Computed values

formula  symmetry  functional  lowest optical phonon at the zone centre (negative if imaginary) [cm⁻¹]
trigonal ordered HfS1.5Te0.5  No. 156  rVV10  21.40
hexagonal Mg3PdAl3Ge2  No. 189  PET-MAD-S 1.6 (machine-learned potential)  101.0